Calculated properties

bcc Fe, (111) slab
functional: DFT-r2SCAN
surface formation energy: 2.76 J m-2
lab value: Fe (Im-3m): mean surface energy = 1.95 J/m² (in ultra high vacuum or helium)

ScNbNi2Sn2 in R3m, (0001) surface, no spin
functional: DFT-r2SCAN
remark: may be polar
surface formation energy: 1.64 J m-2

CdSnSb2 in I-42d, no. 122, (111) slab
functional: r2SCAN+rVV10
surface formation energy: 0.62 J m-2

Ta2Te in P4/nmm, no. 129, (001) slab
functional: vdW-DF3-opt2
surface formation energy: 0.26 J m-2

K6PdSi2 in R-3m, no. 166, (0001) slab
functional: DFT-r2SCAN
surface formation energy: 0.19 J m-2

Hf15NbO32 in P1, (1-20) surface
functional: DFT-r2SCAN
surface formation energy: 1.37 J m-2

Mg4CdSe5 in P3m1, no. 156, (11-21) slab
functional: r2SCAN+rVV10
remark: may be polar
surface formation energy: 0.63 J m-2

Zr5GaSn3 in P63/mcm, no. 193, (11-22) slab
functional: DFT-PBEsol
surface formation energy: 1.74 J m-2

ZrW2 in Fd-3m, (210) surface
functional: DFT-r2SCAN
surface formation energy: 3.30 J m-2

Ti3Al2O in P4132, no. 213, (211) slab
functional: DFT-r2SCAN
surface formation energy: 2.05 J m-2

CuAlSnSe4 in I-4, no. 82, (103) slab
functional: r2SCAN+rVV10
remark: may be polar
surface formation energy: 0.67 J m-2

Ag8Sn3VTe4S8 in Fmm2, no. 42, (011) slab
functional: r2SCAN+rVV10
surface formation energy: 0.42 J m-2

Ag5Hg in Cmmm, (131) surface
functional: r2SCAN+rVV10
surface formation energy: 1.08 J m-2

Sc2MnNi3 in P63/mmc, no. 194, (10-13) slab
functional: DFT-r2SCAN
surface formation energy: 1.87 J m-2

Hf3Pd3Al2 in C2/m, no. 12, (001) slab
functional: DFT-r2SCAN
surface formation energy: 1.65 J m-2

Ba3Y2F12 in P4/mbm, no. 127, (101) slab
functional: DFT-r2SCAN
surface formation energy: 0.53 J m-2

BaMn2Fe4O11 in P63/mmc, (0001) surface
functional: r2SCAN+U
surface formation energy: 1.20 J m-2

WGe2 in Pnma, no. 62, (103) slab
functional: RPBE
surface formation energy: 1.39 J m-2

Tb2Ir2Ge in C2/c, no. 15, (010) slab
functional: DFT-r2SCAN
surface formation energy: 1.37 J m-2

Sr14Sn3As12 in R3, no. 146, (10-14) slab
functional: DFT-r2SCAN
surface formation energy: 0.70 J m-2

Ba3Pt8Tl in R3m, no. 160, (10-11) slab
functional: DFT-r2SCAN
surface formation energy: 1.03 J m-2

BaGeTeO6 in P312, no. 149, (11-22) slab
functional: DFT-r2SCAN
surface formation energy: 0.86 J m-2

Pr2Pt3 in Cmce, (112) surface
functional: DFT-r2SCAN
surface formation energy: 1.23 J m-2

Ba2BiInS5 in Cmc21, no. 36, (021) slab
functional: r2SCAN+rVV10
surface formation energy: 0.68 J m-2